Computed values

nonpolar orthorhombic Pbcn polymorph of HfO₂ at an Te cation fraction of 12.5%, zero pressure, one Hf₂₈Te₄O₆₄ SQS | r2SCAN+rVV10 | average effective coordination number of Te 4.9 | average bond length lav of Te 2.073 Å | average effective coordination number of Hf 5.9 | average bond length lav of Hf 2.090 Å | average effective coordination number of O 2.9 | average bond length lav of O 2.089 Å
tetragonal polymorph of Hf₀.₅Zr₀.₅O₂ (P42/nmc) with tellurium replacing 3.12% of the host cations, zero pressure, one Zr₁₆Hf₁₅TeO₆₄ SQS | r2SCAN+rVV10 | average effective coordination number of Te 4.7 | average bond length lav of Te 2.073 Å | average effective coordination number of Hf 6.5 | average bond length lav of Hf 2.137 Å | average effective coordination number of Zr 6.6 | average bond length lav of Zr 2.150 Å
antipolar Pbca phase of Hf₀.₅Zr₀.₅O₂ with 6.25% Te substitution on the cation sublattice, zero pressure, one Hf₁₅Zr₁₅Te₂O₆₄ SQS | r2SCAN+rVV10 | average effective coordination number of Te 4.6 | average bond length lav of Te 2.078 Å | average effective coordination number of Hf 6.9 | average bond length lav of Hf 2.138 Å | average effective coordination number of Zr 6.8 | average bond length lav of Zr 2.150 Å